DFT results

compound  case  method  remark  result
polar o-HfO2 co-doped on the cation sublattice with Sc (6.25%) and V (6.25%)  mechanically free, single Hf28Sc2V2O64 SQS, monodomain, long axis as 1, polarization as 3, sign of P taken from the fluorite reference  DFT (PBEsol)  not checked against measurements  elastic constant C11 292 GPa; elastic constant C22 355 GPa; elastic constant C33 353 GPa; elastic constant C23 109 GPa; elastic constant C13 77 GPa; elastic constant C12 104 GPa
polar o-Hf0.5Zr0.5O2 co-doped on the cation sublattice with Sc (9.38%) and P (9.38%)  mechanically free, single Hf13Zr13Sc3P3O64 SQS, monodomain, long axis as 1, polarization as 3, sign of P taken from the fluorite reference  DFT-LDA  not checked against measurements  elastic constant C11 303 GPa; elastic constant C22 326 GPa; elastic constant C33 346 GPa; elastic constant C23 147 GPa; elastic constant C13 111 GPa; elastic constant C12 122 GPa
polar orthorhombic (Pca21) HfO2 with Ho on 18.8% of the cation sites and compensating vacancies on 4.69% of the O sites  stress-free, one quasi-random Hf26Ho6O61 cell, single domain, axis 1 the long one and 3 along the polarization as counted from fluorite  DFT (PBEsol)  not checked against measurements; the polar phase is strongly distorted  elastic constant C11 329 GPa; elastic constant C22 390 GPa; elastic constant C33 390 GPa; elastic constant C23 133 GPa; elastic constant C13 113 GPa; elastic constant C12 121 GPa
Pca2₁ Hf0.5Zr0.5O2 with 18.8% Ho on cation sites, compensated by vacancies on 4.69% of O sites  mechanically free, single Hf13Zr13Ho6O61 SQS, monodomain, long axis as 1, polarization as 3, sign of P taken from the fluorite reference  DFT (PBEsol)  not checked against measurements; the polar phase is strongly distorted; a more distorted form of the stress-free polar phase is lower  elastic constant C11 300 GPa; elastic constant C22 372 GPa; elastic constant C33 355 GPa; elastic constant C23 129 GPa; elastic constant C13 95 GPa; elastic constant C12 130 GPa
polar o-HfO2 co-doped on the cation sublattice with Sc (9.38%) and V (9.38%)  mechanically free, single Hf26Sc3V3O64 SQS, monodomain, long axis as 1, polarization as 3, sign of P taken from the fluorite reference  DFT (PBEsol)  not checked against measurements  elastic constant C11 265 GPa; elastic constant C22 334 GPa; elastic constant C33 333 GPa; elastic constant C23 108 GPa; elastic constant C13 57 GPa; elastic constant C12 95 GPa
Ti-alloyed polar Pca2₁ Hf0.5Zr0.5O2 with Ti on 12.5% of cation sites  (111) film, -2% biaxial strain, Hf14Zr14Ti4O64 SQS cell, single domain, axis 1 = long axis, axis 3 ∥ P (fluorite reference)  r2SCAN meta-GGA  not checked against measurements  elastic constant C11 372 GPa; elastic constant C22 403 GPa; elastic constant C33 387 GPa; elastic constant C23 128 GPa; elastic constant C13 103 GPa; elastic constant C12 145 GPa
polar orthorhombic (Pca21) Hf0.5Zr0.5O2 with La on 6.25% of the cation sites and H on 3.12% of the anion sites  stress-free, one quasi-random Hf15Zr15La2O62H2 cell, single domain, axis 1 the long one and 3 along the polarization as counted from fluorite  DFT-LDA  not checked against measurements  elastic constant C11 383 GPa; elastic constant C22 377 GPa; elastic constant C33 363 GPa; elastic constant C23 132 GPa; elastic constant C13 126 GPa; elastic constant C12 160 GPa
cadmium-doped wurtzite ZnS (33.3% of cation sites)  σ = 0, monodomain, single SQS configuration, Zn32Cd16S48  r2SCAN meta-GGA  not checked against measurements  elastic constant C11 109 GPa; elastic constant C12 56 GPa; elastic constant C13 46 GPa; elastic constant C33 126 GPa; elastic constant C44 23 GPa